dielectric-dependent r2SCAN hybrid on r2SCAN geometries run on silicon carbide (F4̄3m), In dopant on the Si sublattice at the C-core Lomer dislocation (pure edge), Burgers vector 1/2⟨110⟩, line along ⟨110⟩, glide plane (001), core structure: 5/7 ring, one defect per 12.3 Å of line (remark: the same calculation in r2SCAN missed its lab check in Si; the crystal between the cell's cores is strongly sheared) finished: dislocation binding energy of the defect with charge -1, positive if attractive = 2.66 eV